{"compound": "the gas-phase dissociation CoF(NH2) → CoF + NH2", "method": "B2GP-PLYP-D3(BJ)//ωB97X-D3(BJ)", "remark": "not checked against measurements; a ground state's spin is unsure", "bond dissociation energy at 0 K [eV]": 3.68}
{"compound": "the gas-phase dissociation pyrazole → C3H3N2 (SMILES C1=C[N]N=C1) + H", "method": "ωB97M-V//ωB97X-D3(BJ)", "remark": "not checked against measurements", "bond dissociation energy at 0 K [eV]": 4.65}
{"compound": "gas-phase dissociation GaMe2(GeH3) → GaMe(GeH3) + CH3", "method": "r2SCAN-D4//ωB97X-D3(BJ)", "remark": "not checked against measurements", "bond dissociation energy at 0 K [eV]": 2.89}
{"compound": "gas-phase dissociation Mo(NtBu)Br2 → Mo(NtBu)Br + Br", "method": "r2SCAN-D4//ωB97X-D3(BJ)", "remark": "not checked against measurements", "bond dissociation energy at 0 K [eV]": 3.70}
{"compound": "the gas-phase dissociation Ru(acac)(CO)2 → Ru(CO)2 + acac", "system": "acac: acetylacetonato", "method": "r2SCAN-D4//ωB97X-D3(BJ)", "remark": "not checked against measurements", "bond dissociation energy at 0 K [eV]": 4.44}
{"compound": "the gas-phase dissociation InEt(hmds) → InEt + hmds", "system": "hmds: bis(trimethylsilyl)amido", "method": "ωB97M-V//ωB97X-D3(BJ)", "remark": "not checked against measurements", "bond dissociation energy at 0 K [eV]": 2.12}
{"compound": "V(NH₂)₃ + O channel of gas-phase VO(NH₂)₃ dissociation", "method": "B2GP-PLYP-D3(BJ)//ωB97X-D3(BJ)", "remark": "not checked against measurements", "bond dissociation energy at 0 K [eV]": 7.04}
{"compound": "the gas-phase dissociation SiCl2(NMe2)2 → SiCl(NMe2)2 + Cl", "method": "PBE0-D3(BJ)//ωB97X-D3(BJ)", "remark": "not checked against measurements", "bond dissociation energy at 0 K [eV]": 4.81}
{"compound": "gas-phase dissociation hmds → (CH3)2SiNSi(CH3)3 + CH3", "system": "parent molecule: bis(trimethylsilyl)aminyl radical", "method": "B2GP-PLYP-D3(BJ)//ωB97X-D3(BJ)", "remark": "not checked against measurements", "bond dissociation energy at 0 K [eV]": 1.46}
{"compound": "the gas-phase dissociation MoF4Cl → MoF3Cl + F", "method": "CCSD(T)//ωB97X-D3(BJ)", "remark": "not checked against measurements; some of this molecule's thresholds have a large triples correction", "bond dissociation energy at 0 K [eV]": 3.89}
{"compound": "MoO₂ + S channel of gas-phase MoO₂S dissociation", "method": "CCSD(T)//ωB97X-D3(BJ)", "remark": "not checked against measurements; some of this molecule's thresholds have a large triples correction", "bond dissociation energy at 0 K [eV]": 4.27}
{"compound": "gas-phase dissociation Hdmae → CH2NMe2 + CH2OH", "system": "parent molecule: 2-dimethylaminoethanol", "method": "CCSD(T)//ωB97X-D3(BJ)", "remark": "not checked against measurements", "bond dissociation energy at 0 K [eV]": 3.41}
{"compound": "InHCl + Cl channel of gas-phase InHCl₂ dissociation", "method": "B2GP-PLYP-D3(BJ)//ωB97X-D3(BJ)", "remark": "not checked against measurements", "bond dissociation energy at 0 K [eV]": 3.86}
{"compound": "removal of H₂O from gaseous GaCl₃(OH₂) to leave GaCl₃", "method": "B2GP-PLYP-D3(BJ)//ωB97X-D3(BJ)", "remark": "not checked against measurements", "bond dissociation energy at 0 K [eV]": 0.80}
{"compound": "gas-phase dissociation AsMe2(NHMe) → AsMe2 + NHMe", "method": "r2SCAN-D4//ωB97X-D3(BJ)", "remark": "not checked against measurements", "bond dissociation energy at 0 K [eV]": 2.42}
{"compound": "gas-phase dissociation ZrCl(OMe) → Zr(OMe) + Cl", "method": "B2GP-PLYP-D3(BJ)//ωB97X-D3(BJ)", "remark": "not checked against measurements; a ground state's spin is unsure; spin-contaminated", "bond dissociation energy at 0 K [eV]": 5.19}
{"compound": "SrCl + Cl channel of gas-phase SrCl₂ dissociation", "method": "r2SCAN-D4//ωB97X-D3(BJ)", "remark": "not checked against measurements", "bond dissociation energy at 0 K [eV]": 4.91}
{"compound": "removal of H₂O from gaseous WCl₅(OH₂) to leave WCl₅", "method": "B2GP-PLYP-D3(BJ)//ωB97X-D3(BJ)", "remark": "not checked against measurements", "bond dissociation energy at 0 K [eV]": 0.62}
{"compound": "the gas-phase dissociation GeCl3(OSiMe3) → GeCl3 + OSiMe3", "method": "B2GP-PLYP-D3(BJ)//ωB97X-D3(BJ)", "remark": "not checked against measurements", "bond dissociation energy at 0 K [eV]": 4.56}
{"compound": "TiCl₃ + Cl channel of gas-phase TiCl₄ dissociation", "method": "PBE0-D3(BJ)//ωB97X-D3(BJ)", "remark": "not checked against measurements", "bond dissociation energy at 0 K [eV]": 3.79}
{"compound": "gas-phase dissociation Si(O)Me2 → Si(O)Me + CH3", "method": "PBE0-D3(BJ)//ωB97X-D3(BJ)", "remark": "not checked against measurements", "bond dissociation energy at 0 K [eV]": 3.53}
{"compound": "Ta(NH₂) + F channel of gas-phase TaF(NH₂) dissociation", "method": "PBE0-D3(BJ)//ωB97X-D3(BJ)", "remark": "not checked against measurements; a ground state's spin is unsure", "bond dissociation energy at 0 K [eV]": 6.44}
{"compound": "gas-phase dissociation WCp2H2 → WCpH2 + Cp", "method": "PBE0-D3(BJ)//ωB97X-D3(BJ)", "remark": "not checked against measurements; a ground state's spin is unsure", "bond dissociation energy at 0 K [eV]": 5.43}
{"compound": "RuO₂ + F channel of gas-phase RuO₂F dissociation", "method": "B2GP-PLYP-D3(BJ)//ωB97X-D3(BJ)", "remark": "not checked against measurements", "bond dissociation energy at 0 K [eV]": 4.16}